DFT results

HSE06 run on diamond-cubic Ge (Fd-3m), B on Ge's site, charge -1 (remark: from a small supercell, whose images affect the defect strongly) finished: B–Ge interatomic distance (4 closest Ge neighbours) = 2.16 Å, longitudinal force constant Φ_L(B–Ge) for the 4 Ge atoms nearest to B = 5.7 eV/Å²